Q: What does r²SCAN give for B1 CdO (on the lattice of CaO)?
A: The ⟨d$_{NN}$⟩ is 2.405 Å and the ⟨d$_{NN}$⟩ (Cd site, 6-fold coordination) is 2.405 Å.